Calculated properties

formula & functional & remark & result \\
\hline
tetragonal ZnCN$_2$(110) on top of rhombohedral NaErS$_2$(0001) & r2SCAN+rVV10 with HSE06 band edges & 4f levels left out & valence offset (film less substrate) -1.88 eV; conduction offset (film less substrate) -0.10 eV \\
LaRu$_2$/O-terminated diamond(100) Schottky contact & r2SCAN & - & interface energy -3.77 J/m² \\